First-principles data

compound; system; theory; remark; result
splitting of chemisorbed Mo(CH3NCH2) into a molybdenum adatom and adsorbed CH3NCH2 on Mo(110); -; RPBE//rev-vdW-DF2; this method puts whole depositions too far uphill; reaction energy (each species adsorbed separately) -0.21 eV
aqueous conversion of [Co(C2H3N3)(H2O)5]²⁺ (octahedral, quartet, ligand bound by 1 ring N, protonated at ring N) to [Co(C2H3N3)(H2O)4]²⁺ (trigonal bipyramidal, quartet, ligand bound by 1 ring N, protonated at ring N); "balanced by liquid water; ligand, in any protonation state: 1,2,3-triazole"; PBE0-D3(BJ)/SMD//B3LYP-D4 with no outer waters; not checked against measurements; standard Gibbs energy change at 25 °C 15.6 kJ/mol
amorphous TiO2 with 4.1 OH per nm²; "reaction O-[C5H13O2Si]* + HfCl4 → O-HfCl3* + [C5H13O2Si]Cl* at a full inhibitor layer of trimethoxy(propyl)silane (bound by Si(nPr)(OMe)3 + H* → SiC5H13O2* + CH4O; 2.0 per nm²), less one molecule per cell,, 1.46 nm² cell, gas at 10 Pa"; transition-state theory on ωB97M-V//r²SCAN+rVV10; "not checked against measurements; one patch of a glass that a learned potential made; with estimated vibrations"; log10 of the rate constant of the reaction from the adsorbed state in s⁻¹ (250 °C) -2.2
aqueous-phase acidic Si–Br hydrolysis with H3O⁺ in a SiH2(SiH3)–Br cluster representing silicon after halogen etching; 3 further explicit waters, etchant at 1 mol/L, associative path; ωB97M-V/SMD//B3LYP-D4; "this method missed its lab check; rough, as its top isn't a saddle; probably too high, as the hydronium must stay beside the bond"; "gas-phase electronic part of the Gibbs energy barrier at 25 °C 70.3 kJ/mol; continuum solvation part of the Gibbs energy barrier at 25 °C -74.3 kJ/mol; zero-point part of the Gibbs energy barrier at 25 °C 7.1 kJ/mol; thermal enthalpy part of the Gibbs energy barrier at 25 °C -0.2 kJ/mol; entropic (-TΔS) part of the Gibbs energy barrier at 25 °C 51.4 kJ/mol"
non-crystalline In-Ga oxide of metal composition In:Ga = 1:2; "Ga atom (bonded to 4 O; 3.03 Å from the defect) at an O vacancy (charge +2; the missing O was bonded to 2 In and 1 Ga; nearest metals Ga at 2.1 Å, In at 2.4 Å, In at 2.7 Å, Ga at 3.0 Å and Ga at 3.4 Å)"; DFT (r2SCAN); "such values missed their lab check; a learned potential made the glass"; "quadrupole coupling C_Q of ⁷¹Ga 10.5 MHz; field-gradient asymmetry η 0.72"
gas-phase electron-impact dissociative ionization e + Al(SiH3)Cl → Al(SiH3)⁺ + Cl + 2e; -; CCSD(T)//ωB97X-D3(BJ); not checked against measurements; thermochemical threshold energy at 0 K 11.18 eV
Ga-Lu co-doped wurtzite AlN with 12.5% Ga and 12.5% Lu on the cation sites; stress-free, one quasi-random Al36Ga6Lu6N48 cell; DFT (r2SCAN); -; "static permittivity perpendicular to c (at fixed strain) 8.67; static permittivity along c (at fixed strain) 10.33"
reaction CHC* → CH* + C* on Si-terminated ZrSi2(021) (axes c < a < b); -; optB88-vdW//rev-vdW-DF2; not checked against measurements; reaction energy (each species adsorbed separately) -0.69 eV
a-Ta2O5 with an OH site density of 4.7 sites/nm²; "reaction MoCl5 → MoCl4* + Cl* at a full inhibitor layer of acetic acid (bound by AcOH + OH* → C2H3O2* + H2O; 3.9 per nm²), 1.27 nm² cell, gas at 10 Pa"; transition-state theory on HSE06-D3(BJ)//r²SCAN+rVV10; "not checked against measurements; a lower path may exist; from a constrained structure, not a true saddle; one patch of a glass that a learned potential made; the reference layer relaxed to a lower form; the slab has a lower form; the top may be a constrained point on the way into the layer; with estimated vibrations"; log10 of the rate constant of the reaction from the adsorbed state in s⁻¹ (400 °C) 2.3
clean (-111) face of HfO2 in the monoclinic phase; "Si atom (in SiH3; bonded to 3 H, and to 2 Hf of the surface) of reacted Si2H6 (split into SiH3 (on O) and SiH3 (on Hf)), coverage 0.76 per nm²"; r²SCAN ΔSCF on r²SCAN+rVV10 geometries; "not checked against measurements; other products may be lower"; "core-level Si 2p3/2 binding-energy shift (relative to Si bonded to 3 H and Si in gaseous Si2H6) -2.11 eV; initial-state part of the Si 2p3/2 shift (relative to Si bonded to 3 H and Si in gaseous Si2H6) -0.48 eV; final-state (screening) part of the Si 2p3/2 shift (relative to Si bonded to 3 H and Si in gaseous Si2H6) -1.63 eV"
non-crystalline In-Ga oxide of metal composition In:Ga = 1:1; "O atom (bonded to 3 Ga; 3.35 Å from the defect) at interstitial H (charge +1; as a hydroxyl; nearest metals Ga at 2.3 Å, Ga at 2.3 Å, Ga at 2.5 Å, Ga at 2.9 Å and In at 3.2 Å)"; LAK on r²SCAN geometries; "such values missed their lab check; a learned potential made the glass"; quadrupole coupling C_Q of ¹⁷O 5.18 MHz
AlN(10-10) + 6.5 Cl/nm² (adsorbed on the bare surface); 0.93 nm² cell; r²SCAN+rVV10; a rebuilt layer, which a real surface needn't reach; "mean Bader charge before the modification (surface Al bonded to 1 Cl of the added atoms) 2.46 e; mean Bader charge after the modification (surface Al bonded to 1 Cl of the added atoms) 2.49 e; mean length of the intact back bonds to N before the modification (surface Al bonded to 1 Cl of the added atoms) 1.850 Å; mean length of the intact back bonds to N after the modification (surface Al bonded to 1 Cl of the added atoms) 1.871 Å"
amorphous In-Ga-Zn oxide (In:Ga:Zn = 10:1:1); O atom (bonded to 3 In at 2.08 to 2.25 Å), defect-free, quenched sample 4; r²SCAN with semicore states; "such values missed their lab check; a learned potential made the glass"; quadrupole coupling C_Q of ¹⁷O 3.73 MHz
bare Si0.5Ge0.5(100) slab whose surface dimers are buckled with p(2×2) periodicity; (tert-butyl)phosphine adsorbed, 1.22 nm² cell; r²SCAN+rVV10; one random arrangement of the alloy; shortest distance from the molecule's P to the surface's Si 2.29 Å
non-crystalline In-Zn oxide of metal composition In:Zn = 1:3; "O atom (bonded to 2 In and 2 Zn; 2.84 Å from the defect) at interstitial H (charge +1; as a hydroxyl; nearest metals Zn at 2.1 Å, Zn at 2.4 Å, In at 2.6 Å, In at 2.7 Å and Zn at 2.7 Å)"; DFT (r2SCAN); "such values missed their lab check; a learned potential made the glass; includes a lasting rearrangement of the glass; the sign means little, as η is near 1"; "quadrupole coupling C_Q of ¹⁷O 1.44 MHz; field-gradient asymmetry η 0.90"
monoclinic P21/c HfO2 with 6.25% cation-site Bi doping and 1.56% of O sites vacant for charge compensation; stress-free, one quasi-random Hf30Bi2O63 cell; DFT (r2SCAN); not checked against measurements; "shortest edge of the pseudocubic cell 5.130 Å; middle edge of the pseudocubic cell 5.220 Å; longest edge of the pseudocubic cell 5.309 Å"